Calculated properties

- Ni3Bi in Pm-3m: r2SCAN (remark: doubtful: it includes the strain energy of another functional's geometry) formation energy 0.22 eV atom⁻¹
- monoclinic Ca<sub>2</sub>Mg<sub>4</sub>Se<sub>3</sub>S<sub>3</sub> in P2/c, superlattice with 2/2 periodicity: PBEsol formation energy -1.60 eV atom⁻¹